Computed values

LAK on r2SCAN geometries predicts that an In atom (neighbours O at 2.08, 2.09, 2.17, 2.18 and 2.23 Å; nearest metal Ga at 2.96 Å; 4.73 Å from the defect) at an O vacancy holding one H (charge 0; as H on metal; the missing O was bonded to 3 In and 1 Ga; nearest metals In at 1.9 Å, Zn at 2.1 Å, In at 2.3 Å, Ga at 3.0 Å and Ga at 3.5 Å) in low-density a-InGaZnO4 (ρ = 5.53 g/cm³) (remark: not checked against measurements; a learned potential made the glass; the isotropic part lacks core polarization; this form is never the stable one in HSE06) has a ¹¹⁵In hyperfine tensor average (Axx + Ayy + Azz)/3 of 111 MHz, a principal ¹¹⁵In hyperfine coupling constant of least magnitude of 108 MHz, a ¹¹⁵In hyperfine interaction along the principal axis of second-strongest coupling of 109 MHz and a largest-magnitude principal value of the ¹¹⁵In hyperfine tensor of 115 MHz.